First-principles data

We ran LDA on the body-centered cubic V(001) surface (7.4 Å thin film) and found that its electronic density of states near the Fermi level (within about 0.2 eV) is 1.109 states/eV per atom. We ran optB88-vdW on a neutral Ge-on-Ru antisite in Ru4Zn2GaGe (P4/mmm) (32-atom cell, from the pure elements) (remark: doubtful: it includes the strain energy of another functional's geometry) and found that its defect formation enthalpy ΔHf is 1.03 eV. We ran GGA-PBEsol on a neutral H interstitial defect in La5Sb3Br (P6_3/mcm) (36-atom supercell, elemental reference states) and found that its defect formation enthalpy ΔHf is -0.21 eV. We ran PET-OMAD-S (machine-learned potential) on Al4Cu2Fe (I4/mmm) and found that its atomic volume is 13.7 Å³/atom.